Calculated properties

Task: estimate the hybrid DFT (HSE06) result for a lithium atom occupying an aluminum lattice site in AlN (charge -1, spin 1/2, about C3v symmetry, nucleus: Al with 4 N at 1.82 to 1.92 Å, 3.77 Å from the atom with the most spin, mean of 6 alike) (remark: the isotropic part lacks core polarization).
Answer: ²⁷Al principal hyperfine constant Aii (smallest in magnitude) -0.74 MHz, principal ²⁷Al hyperfine coupling of second-largest magnitude -1.67 MHz and largest-magnitude principal component of A(²⁷Al) -1.77 MHz

Task: estimate the hybrid DFT (HSE06) result for a lanthanum atom occupying an aluminum lattice site paired with a zinc atom occupying an aluminum lattice site in α-Al₂O₃ (charge 0, spin 1/2, about C1 symmetry, nucleus: Al with 6 O at 1.85 to 1.98 Å, 1.85 Å from the atom with the most spin) (remark: the isotropic part lacks core polarization).
Answer: ²⁷Al principal hyperfine constant Aii (smallest in magnitude) -12.9 MHz, principal ²⁷Al hyperfine coupling of second-largest magnitude -14.9 MHz and largest-magnitude principal component of A(²⁷Al) -15.6 MHz